First-principles data

trigonal InGaAlAs$_3$ (No. 156) / r2SCAN+D3(BJ) / CBM effective mass: 0.07 m0
tetragonal VAu$_4$ (No. 87) / r2SCAN (remark: not the ground state) / crystal density: 16.46 g/cm3 / average nearest-neighbour interatomic distance: 2.833 Å / a-axis lattice constant: 6.496 Å / unit-cell edge length c: 4.012 Å / mean distance between the vanadium site and the 12 closest atoms: 2.869 Å; vs expt.: a = 6.4, c = 3.98 Å (Ni4Mo type)
t-hafnium(IV) oxide / HSE06+BSE / RI at 589 nm (incl. excitons): 2.296; vs expt.: HfO2 (phase not stated): refractive index 1.95 (infrared)
rhombohedral BaPdCdGa (No. 160), cell parameters taken from BaPdInGa / HSE06 (remark: without LO-TO splitting) / top zone-centre optical mode: 169 1/cm
tetragonal YCuOTe (No. 129) / PET-OMat-S (machine-learned potential) / G$_H$: 26.62 GPa / aggregate Young's modulus Y (VRH): 71.16 GPa / elastic tensor component C$_{11}$: 156.5 GPa / elastic tensor component C$_{12}$: 41.66 GPa / elastic tensor component C$_{13}$: 44.98 GPa / elastic tensor component C$_{33}$: 93.72 GPa
tetragonal InCu$_2$SiS$_4$ (No. 121), cell parameters taken from AuCu$_2$SiS$_4$ / rev-vdW-DF2 / DOS near E$_F$ (about ±0.2 eV): 0.241 states/eV per atom
TaO (R-3m), at 4 GPa / HISS (remark: without LO-TO splitting) / top zone-centre optical mode: 429 1/cm
monoclinic Pd$_4$Ge (No. 10) / r2SCAN / DOS near E$_F$ (about ±0.4 eV): 0.451 states/eV per atom